Simulation summary

| compound | case | functional | remark | average chain tilt angle with respect to the surface normal [degrees] |
|---|---|---|---|---|
| unmodified RuO2 (110) surface | ordered monolayer of the carboxylic acid C7H6O2 (R-COOH → RCOO* + H*, R = phenyl, H* on a surface anion), Γ = 5.1 molecules nm⁻², 2/cell | rev-vdW-DF2 | this kind of calculation missed its lab check; r2SCAN+rVV10's magnetism here may be an artefact; such tilts were far too large; not every molecule is bonded to the surface; protons moved, so the layer isn't quite the equation's product; without spin, though the layer may be magnetic | 1.5 |
| unmodified RuAl (110) surface | ordered monolayer of the phosphonic acid C6H7O3P (R-PO(OH)2 → RPO3H* + ½ H2, R = phenyl), Γ = 3.99 molecules nm⁻², 2/cell | rev-vdW-DF2 | this kind of calculation missed its lab check; r2SCAN+rVV10's magnetism here may be an artefact; such tilts were far too large | 27.5 |
| unmodified AlN (10-10) surface | ordered monolayer of the amine C4H11N (R-NH2 → RNH2*, R = butyl), Γ = 2.59 molecules nm⁻², 2/cell | rev-vdW-DF2 | this kind of calculation missed its lab check; such tilts were far too large; protons moved, so the layer isn't quite the equation's product | 85.5 |
| pristine (-111) facet of monoclinic-phase ZrO2 | ordered monolayer of the phosphonic acid C12H24F3O3P (R-PO(OH)2 → RPO3H* + H*, R = 12,12,12-trifluorododecyl, H* on a surface anion), Γ = 4.51 molecules nm⁻², 2/cell | rev-vdW-DF2 | this kind of calculation missed its lab check; such tilts were far too large; a proton has passed between the heads, so the equation gives their average form | 35 |